Simulation summary

RPA@PBEsol//r2SCAN+rVV10 run on NH3 adsorbed on amorphous SiO2 with 2.1 OSiMe3 and 2.1 OH per nm², coverage 0.69 per nm², intact (remark: not checked against measurements; distant slab atoms move, so it may depend on the cell's size; one small patch, and a learned potential made the glass; the surface is metastable, as it has a lower form) finished: adsorption energy (negative if bound) = -0.52 eV
rev-vdW-DF2//r2SCAN+rVV10 run on PH3 at the mono-H-terminated Si(110) surface, one H per topmost Si, adsorbed without dissociation, 0.80/nm² (remark: not checked against measurements) finished: adsorption energy (negative if bound) = -0.15 eV